First-principles data

AlGa$_3$SbP$_3$ (R3m, No. 160) by PET-OMAD-S (machine-learned potential) -> shear modulus (Hill average) 39.57 GPa, Young's modulus (Hill average) 99.93 GPa, elastic constant C11 130.9 GPa, elastic constant C12 45.06 GPa, elastic constant C13 35.34 GPa, elastic constant C33 138.9 GPa
CoV2 (Fm-3m) by PBEsol (remark: doubtful: the cell is unstable against strain in DFT) -> elastic constant C11 235.4 GPa, elastic constant C12 162.2 GPa, elastic constant C44 -20.65 GPa
spinel nickel germanate, under biaxial strain of +1.5% in the (001) plane by LDA -> net moment 0.6 μB per atom
PtCo2Al6 (P4/mmm), at 4 GPa by PBE -> volume 15 Å³ per atom
titanium nitride, at the lattice parameters of ZrN by WC -> elastic constant C44 128.7 GPa, Poisson's ratio (Hill average) 0.129, longitudinal speed of sound in a polycrystal 6.888 km/s, transverse speed of sound in a polycrystal 4.496 km/s, elastic Debye temperature 642.2 K [experiment: unstrained TiN (B1, Fm-3m): Debye temperature 636 K (calorimetric, computed per mole of metal atoms only, low-temperature specific heat); unstrained TiN (cubic, Fm-3m): Poisson's ratio 0.19]
Ge$_3$Si$_3$N$_8$ (Cc, No. 9), under biaxial strain of +0.75% in the (001) plane by PBE -> energy relative to the unstrained cell 1.601 meV/atom, mean in-plane stress, positive in tension 2.918 GPa
HfSnO$_4$ (hafnium tin oxide) (P$\bar{4}$m2, No. 115) by GW (G0W0@PBE) -> calculated band gap 2.9 eV
ScInN2 (P4/mmm), -0.5% uniaxial strain along [001] by LDA -> mean transverse strain 0.138 %
Ge$_9$Si (R3m, No. 160), under biaxial strain of +2.4% in the (0001) plane by LDA -> lattice constant a 4.056 Å, lattice constant c 47.98 Å, density 4.969 g/cm³, mean distance to the nearest neighbour 2.430 Å, shortest distance from Ge to its first shell of neighbours 2.388 Å, longest distance from Ge to its first shell of neighbours 2.469 Å
WRu$_3$O$_8$ (tungsten ruthenium oxide) (C2/m, No. 12), under biaxial strain of -1.5% in the (010) plane by PBEsol -> longest distance from O to its first shell of neighbours 2.030 Å, strain normal to the (010) plane 2.685 %
Fe$_3$Pd intermetallic (Cmmm, No. 65), under an applied pressure of 3 GPa by MACE-MPA-0 (machine-learned potential) -> enthalpy relative to the Pm-3m structure 1.48 meV/atom
ZrTiSiGe (Pmm2, No. 25), +3% strain along [100], no Poisson relaxation by PBEsol -> calculated band gap 0.0 eV